Within DFT-PBE, MoCrCN (P3m1, #156) (remark: doubtful) is found to have a Debye temperature from elastic wave velocities of 846.9 K.
Within PET-OMat-S (machine-learned potential), a sheet of ScGe2SbSe5 (P3m1, #156) (1-layer-thick film) (remark: doubtful: it includes the strain energy of another functional's geometry) is found to have a ΔH_f of -0.6 eV/atom.
Within DFT (LDA), a (11-20)-oriented surface of SnSi2Ge3 (P3m1, #156) (4.1 Å layer with hydrogen surface passivation) is found to have an EA of 3.2 eV.
Within PET-MAD-S 1.6+D3(BJ) (machine-learned potential), GaIn5P6 (P31m, #157) is found to have an atomic volume of 24 A^3/atom.